First-principles data

When TaN in Fm-3m (in shear on (001) along [110], other stresses relaxed) is calculated with r²SCAN (remark: in r2SCAN the structure is unstable, or nearly so, even before it's strained), the deformation energy (35% strain in shear) is 225.6 meV/atom, the deformation energy (38.5% strain in shear) is 285.4 meV/atom, the deformation energy (40.2% strain in shear) is 317.4 meV/atom, the deformation energy (42% strain in shear) is 349.9 meV/atom, the deformation energy (42.9% strain in shear) is 365.8 meV/atom and the deformation energy (43.8% strain in shear) is 380.9 meV/atom.
When GaN in P63mc (wurtzite structure, in tension along [10-11], other stresses relaxed) is calculated with r²SCAN, the strain energy at 15% tensile strain is 189.3 meV/atom, the strain energy at 17.5% tensile strain is 248.2 meV/atom and the strain energy at 18.8% tensile strain is 278.4 meV/atom.
When cubic Nb in Im-3m (shear plane (123), shear direction [11-1], remaining stresses zero) is calculated with r²SCAN, the deformation energy (1.4% strain in shear) is 0.3 meV/atom.
We ran r²SCAN on cubic InP in F-43m (triaxial tension, σ_1 = σ_2 = σ_3) and found that its energy change ΔE from the unstrained state at 0.8% average linear strain is 3.2 meV/atom, its energy change ΔE from the unstrained state at 2% average linear strain is 18.6 meV/atom, its energy change ΔE from the unstrained state at 4% average linear strain is 68.9 meV/atom, its energy change ΔE from the unstrained state at 6% average linear strain is 144.4 meV/atom, its energy change ΔE from the unstrained state at 8% average linear strain is 239.3 meV/atom and its energy change ΔE from the unstrained state at 10% average linear strain is 348.9 meV/atom.